| Compound | Space group | Functional | Remark | Result |
|---|---|---|---|---|
| SrYScHf2N5 | R3m | r2SCAN | - | shear modulus G 137 GPa; Young's modulus E 332 GPa |
| Ga14RuSiN16 | Cm | r2SCAN | - | shear modulus G 94 GPa; Young's modulus E 242 GPa |
| KBa2Sr2Ca2H5S4 | Ccce | r2SCAN | - | ΔH_f -1.48 eV atom⁻¹ |
| Sc16HfSi15O56 | R-3m | r2SCAN | - | ΔH_f -3.37 eV atom⁻¹ |
| AgCu4ZnO8 | I-4m2 | r2SCAN | - | ΔH_f -0.65 eV atom⁻¹ |
| YV3O9 | C2/c | HSE06 | - | calculated bandgap 4.28 eV |
| NdMo2Fe10 | Immm | r2SCAN | - | elongation ratio of the Wulff shape 1.03; flatness of the equilibrium crystal shape 1.02; Wulff area ratio A_{hkl}/A_total for the dominant form 26 %; mean specific surface energy of the Wulff polyhedron 2.21 J m⁻²; nanoparticle formation energy (size 5 nm) 0.337 eV atom⁻¹; Wulff shape sphericity Ψ 0.96 |
| KNbSe2 | P63/mmc | HSE06 | - | calculated bandgap 1.23 eV |
| Ta2ReN | R-3m | r2SCAN | - | volume 13.8 Å³/atom |
| Sr5Bi3 | P63/mcm | r²SCAN+rVV10 | the magnetic order is undecided | total magnetic moment per atom 0.12 μ_B/atom |
| Zn2SiS4 | C2221 | HSEsol | - | volume 20.4 Å³/atom |
| YTh5 | P-3m1 | r2SCAN | - | ΔH_f 0.01 eV atom⁻¹ |